Simulation summary

With r2SCAN ΔSCF on r2SCAN+rVV10 geometries, we obtain for a surface Ru atom (bonded to 2 O and 9 Ru, and to Ti of the adsorbate; 1.3 Å below the adsorbate-free surface's top heavy atom) beside the adsorbed product of the step TiCl4 → TiCl3* + Cl* on 0.25 ML O(hcp)/Ru(0001)-(2×2) (surface coverage 0.99 nm⁻²) (remark: its lab check passed, but had no case like this; the product may have lower forms) a Ru 3d5/2 core-level binding energy relative to EF (calibrated against one experimental peak) of 279.96 eV, a Ru 3d5/2 BE shift from the substrate signal of -0.04 eV, a ΔBE_initial(Ru 3d5/2) vs. substrate peak of 0.02 eV and a final-state term of ΔEB(Ru 3d5/2) relative to the substrate peak of -0.06 eV.